Calculated properties

G0W0 from r2SCAN run on carborundum (space group Pbca) finished: G0W0 Fermi surface complexity factor for holes = 1.1, G0W0 hole effective mass along the lightest direction = 0.47 m₀, mh* (G0W0, heaviest direction) = 1.44 m₀, assured hole complexity factor (G0W0) = 1.1, assured hole density-of-states effective mass (G0W0) = 0.90 m₀
G0W0 from r2SCAN run on AlGeO3 (space group P21/c) finished: G0W0 Fermi surface complexity factor for holes = 2.8, G0W0 hole effective mass along the lightest direction = 2.14 m₀, mh* (G0W0, heaviest direction) = 5.62 m₀, assured hole complexity factor (G0W0) = 2.7, assured hole density-of-states effective mass (G0W0) = 5.44 m₀